Simulation summary

Task: estimate the r2SCAN + transition-state theory result for single hydrogen atom at an oxygen vacancy site in amorphous In-Ga-Zn oxide, cation ratio In:Ga:Zn = 1:2:1 (averaged across sites) (remark: a learned potential made the glass; not checked against measurements; in r2SCAN it would probably ionise first at some sites).
Answer: log10 hopping rate [s⁻¹], easiest (lowest-Ea) H hop among metals, charge +1, 100 °C -7.8, log10 hopping rate [s⁻¹], easiest (lowest-Ea) H hop among metals, charge +1, 250 °C -1.7 and log10 hopping rate [s⁻¹], easiest (lowest-Ea) H hop among metals, charge +1, 400 °C 1.7

Task: estimate the r2SCAN+rVV10 result for the reaction Si-O + NH3 → Si-NH2 + H-O of one molecule with one Si-O bond in amorphous SiO2 (mean over 3 typical bonds) (remark: this method missed its lab check on reaction energies; a learned potential made the glass).
Answer: ΔEr with respect to the isolated gas molecule and the empty glass host (exothermic if < 0) 0.97 eV